| formula | space group | system | functional | result |
|---|---|---|---|---|
| Cd4Zn4S6TeSe | Fmm2 | - | Stillinger-Weber (force field) | volume 23.6 Å³ per atom |
| MnBi | P63/mmc | (11-20) surface, 6.2 Å film | LDA | surface energy 1.09 J/m² |
| Hf₃S₈Sn | P3̄m1 | - | rVV10 | volume 23.1 Å³ per atom |
| ordered AlSe₀.₅S₀.₅ | P6̄m2 | P(Se) defect, under -2.25% of biaxial strain in the (0001) plane, 1 in 8 | PBEsol0 | calculated gap between filled and empty levels 0.000 eV |
| ordered Si₀.₅Ge₀.₅C | P4̄m2 | - | PET-OMAD-S (machine-learned potential) | formation energy 0.06 eV per atom |
| ScY2AlO6 | P-6m2 | (11-20) surface, 5.3 Å film | PBE | surface energy 1.12 J/m² |
| zinc-blende BiGa | - | V(Bi)× defect, 32-atom cell, Ga-rich | PBEsol | formation energy 2.27 eV |
| ordered Sn₀.₅Ge₀.₅ | P3̄m1 | - | PBEsol | density of states within about 0.4 eV of the Fermi level 0.085 states/eV per atom |
| ordered Ge₀.₂Si₀.₈ | Cm | Al(Si) defect (site 6 of 8), 1 in 24 | PET-OMAD-S (machine-learned potential) | substitution energy 0.48 eV |
| Al₄NiRu | R3̄m | Pd(Ru) defect, 1 in 4 | PBE | density of states within about 0.4 eV of the Fermi level 0.470 states/eV per atom |
| ordered In₀.₅Al₀.₅N | P3m1 | (112̄0) surface plane, 5.0 Å film | PBE | electron affinity 4.46 eV |
| Ge₂N₂O | Cmc2₁ | (010) surface plane, 11.7 Å film | PET-OMAD-S (machine-learned potential) | surface energy 1.57 J/m² |